Q: What does r²SCAN give for Pt_Ca in CaGe2O5 in #2 (1 out of 4)?
A: The substitution energy is 8.68 eV.

Task: estimate the HSE result for F_O (6-fold site) in BiSr2RbO5 in #71 (1 out of 20) (remark: doubtful: it includes the strain energy of another functional's geometry).
Answer: substitution energy -0.46 eV

Q: What does r²SCAN give for W_Co in full-Heusler AlFeCo2 (1 out of 16)?
A: The substitution energy is 2.18 eV.

Task: estimate the GGA-PBEsol result for Al_Zn in Ni2ZnSe4 in #141 (1 out of 4).
Answer: substitution energy -0.41 eV

Task: estimate the r²SCAN result for Ge_Ga (site 1 of 3) in AlGa5N6 in #25 (1 out of 20).
Answer: substitution energy 2.46 eV

Q: What does HSE give for Ga substituting for In in Ca2OsInO6 in P21/c (1 in 4) (remark: not the ground state)?
A: The substitution energy is -0.50 eV.

Q: What does r2SCAN+SOC give for K_Ba in Zn2Pt2Ba in #139 (1 out of 5)?
A: The substitution energy is 1.78 eV.

Q: What does r²SCAN give for Na_Zn in rock-salt zinc monoxide in #225 (1 out of 27)?
A: The substitution energy is 0.75 eV.

Q: What does HSE give for Ag substituting for Rh in Ru2RhAl3 in P4/mmm (1 in 4)?
A: The substitution energy is 1.79 eV.

Task: estimate the PET-OMat-S (machine-learned potential) result for B_C (next to 3 Ni and 6 Ti) in NiTiC in #189 (1 out of 9).
Answer: substitution energy -0.66 eV

Task: estimate the HSE result for Ta substituting for Hf (site 2 of 2) in Hf4ZnGeC2 in P-6m2 (1 in 16).
Answer: substitution energy 0.22 eV

Task: estimate the r2SCAN+rVV10 result for Be_O (site 1 of 3) in gamma-trititanium pentaoxide (1 out of 20) (remark: doubtful: it includes the strain energy of another functional's geometry).
Answer: substitution energy 6.35 eV

Task: estimate the r²SCAN result for Pb_Tl in TlAgNa2F6 in #146 (1 out of 4) (remark: doubtful).
Answer: substitution energy -0.76 eV

Task: estimate the DFT-LDA result for Sn_Se in wurtzite zinc monoselenide in #186 (1 out of 18) (remark: doubtful: it includes the strain energy of another functional's geometry).
Answer: substitution energy 3.97 eV

Q: What does r2SCAN+rVV10 give for Cu_Au in AuLa2 in #62 (1 out of 8)?
A: The substitution energy is 1.55 eV.

Task: estimate the HSE result for Au_Ag (site 2 of 4) in AgVO3 (silver vanadium trioxide) in #1 (1 out of 8) (remark: doubtful: it includes the strain energy of another functional's geometry).
Answer: substitution energy 1.06 eV